Simulation summary

At the RPBE//rev-vdW-DF2 level, Ir(CH2CHCH2)(CO)3* → Ir(CH2CHCH2)(CO)2* + CO* on NH-precovered Ir(111) (5.6 NH/nm²) (1.61 nm² of surface per periodic cell) (remark: the layer has a lower arrangement that the search missed; the layer rearranges into a higher form than its reference, and a lower one may exist; the search may have missed a lower arrangement of the layer; the clean surface's value is doubtful; it binds differently on the clean surface) shows a ΔE_a,app (covered − clean), with gas-phase reference states of 1.39 eV.

At the r²SCAN+rVV10//rev-vdW-DF2 level, the Langmuir–Hinshelwood step RuCl4* + Zn* → RuCl3* + ZnCl* on the (0001) surface of Ru precovered with 15.7 Zn per nm² (1.02 nm² of surface per periodic cell) (remark: the same calculation in rev-vdW-DF2 missed its lab check on clean surfaces' barriers; the path's real top is probably higher; the clean surface's value is doubtful; the barrier may be too low, as DFT didn't follow the whole path; only an estimate, as no saddle converged) shows a ΔE_a,app (covered − clean), with gas-phase reference states of 2.85 eV.

According to RPBE//rev-vdW-DF2, the loss of one H atom from adsorbed H2O2 to the Rh(111) surface, leaving OOH* and H*, at an oxygen precoverage of 11.9 atoms per nm² (1.01 nm² of surface per periodic cell) (remark: the clean surface's value is doubtful) has a ΔE_a,app (covered − clean), with gas-phase reference states of 0.58 eV.

At the optB88-vdW//rev-vdW-DF2 level, the reaction Ti(N(CH3)2)3(Cp)* → Ti(N(CH3)2)2(Cp)* + N(CH3)2* on Si-terminated C54-TiSi2(111) precovered with 2.8 (Cp) per nm² (1.82 nm² of surface per periodic cell) (remark: the same calculation in rev-vdW-DF2 missed its lab check on clean surfaces' barriers; it binds differently on the clean surface) shows a ΔE_a,app (covered − clean), with gas-phase reference states of 1.00 eV.

At the optB88-vdW//rev-vdW-DF2 level, the reaction Mo(CH2CHCH2)Cp(CO)2* + O* → Mo(CH2CHCH2)Cp(CO)* + CO2* on Mo(321) precovered with 10.8 O per nm² (1.67 nm² of surface per periodic cell) (remark: the same calculation in rev-vdW-DF2 missed its lab check on clean surfaces' barriers; the barrier may be far too high, as the path may not begin at the reactant's lowest pose; the layer rearranges into a higher form than its reference, and a lower one may exist; the clean surface was searched harder than the layer; only an estimate, as no saddle converged; it binds differently on the clean surface; the clean surface's cell may differ in width) shows a ΔE_a,app (covered − clean), with gas-phase reference states of 4.84 eV.